Calculated properties

1. the reaction CH3C(O)CHC(CH2)O* → CH2C(O)CHC(CH2)O* + H* on Ru(10-15): rev-vdW-DF2 breaking C-H bond distance at the TS 1.43 Å, imaginary frequency of the transition state (magnitude, rigid slab) 851 cm^-1, net atomic Bader charges summed over the adsorbate in the transition state -1.10 e, ZPE(TS) − ZPE(reactant state) -0.13 eV